{"formula": "Ag3Ga2AlSeS5", "sg": "P1", "xc": "PET-OMat-S+D3(BJ) (machine-learned potential)", "shear modulus (Hill average) [GPa]": 17.17, "Young's modulus (Hill average) [GPa]": 47.41, "highest zone-centre vibration of the computed cell [cm⁻¹]": 451.3, "energy of mixing from Ag3Ga2AlSe6 and Ag3Ga2AlS6 in the I-4 structure [meV/atom]": 4.516, "Poisson's ratio (Hill average)": 0.381, "longitudinal speed of sound in a polycrystal [km/s]": 4.367}
{"formula": "MnCo2Ge", "sg": "P4/mmm", "xc": "PET-OMat-S (machine-learned potential)", "shear modulus (Hill average) [GPa]": 87.90, "Young's modulus (Hill average) [GPa]": 226.4, "elastic constant C11 [GPa]": 306.4, "elastic constant C12 [GPa]": 73.63, "elastic constant C13 [GPa]": 142.6, "elastic constant C33 [GPa]": 273.3}
{"formula": "NbCoNi3Ag", "sg": "R3m", "xc": "PET-OMat-S (machine-learned potential)", "shear modulus (Hill average) [GPa]": 86.35, "Young's modulus (Hill average) [GPa]": 222.8, "highest zone-centre vibration of the computed cell [cm⁻¹]": 382.3, "energy of mixing from NbCo4Ag and NbNi4Ag in the F-43m structure [meV/atom]": 19.76, "Poisson's ratio (Hill average)": 0.290, "longitudinal speed of sound in a polycrystal [km/s]": 5.557}
{"formula": "ordered MgBr0.5I1.5", "sg": "Pm", "xc": "PET-MAD-S 1.6+D3(BJ) (machine-learned potential)", "shear modulus (Hill average) [GPa]": 11.02, "Young's modulus (Hill average) [GPa]": 27.23, "Poisson's ratio (Hill average)": 0.235}